DFT results

1. Au₂Ga₂HfZr [P6̄m2]: DFT-r2SCAN Ga 4s orbital occupancy per atom 1.2, barycentre of the filled part of the Ga 4s band referenced to the Fermi energy -7.33 eV, Ga 4p orbital occupancy per atom 2.6, barycentre of the filled part of the Ga 4p band referenced to the Fermi energy -3.40 eV
2. In₅Mg₆Sr₃ [Immm]: DFT-r2SCAN (remark: metallic, and in good metals electrons carry most of the heat) electronic thermal conductivity from the Wiedemann–Franz law at room temperature 15 W/(m·K), B/G 1.64, longitudinal wave velocity 3.98 km s⁻¹, transverse sound velocity 2.31 km s⁻¹, Debye velocity 2.56 km s⁻¹, T_D 253 K, κ_ph,min 0.53 W/(m·K)
3. In₂Rh₃Zr [Cmmm]: DFT-r2SCAN volume-normalized absorption cross section of a small nanosphere in water (400–700 nm) 12 μm²/μm³, volume-normalized absorption cross section of a small nanosphere in water (700–1350 nm) 6.6 μm²/μm³
4. CaMgTe₂ [Pmmn]: DFT-HSE06 theoretical lowest direct bandgap 2.35 eV, theoretical electronic band gap E_g with SOC included 1.97 eV, theoretical lowest direct energy gap with spin–orbit effects 2.08 eV
5. MgY₄Zn₅ [P4/mmm]: DFT-r2SCAN R(450 nm) 52 %, R(550 nm) 55 %, R(633 nm) 57 %, R(650 nm) 58 %
6. P₃Sc₄Se [Cmmm]: DFT-r2SCAN average Bader volume per Sc atom 10.7 Å³, average Bader volume per P atom 27.5 Å³, average Bader volume per Se atom 27.9 Å³
7. La₂NiO₆Zn [C2/m]: r2SCAN+U electron band mass 0.93 m_e
8. B₄InSc₃ [Pmmm]: DFT-r2SCAN volume-normalized absorption cross section of a small nanosphere in water (400–700 nm) 15 μm²/μm³, volume-normalized absorption cross section of a small nanosphere in water (700–1350 nm) 8.2 μm²/μm³